Q: What does PET-MAD-S 1.6 (machine-learned potential) give for Ba2HfNbO6 (P4/mmm)?
A: The bulk elastic modulus is 168 GPa.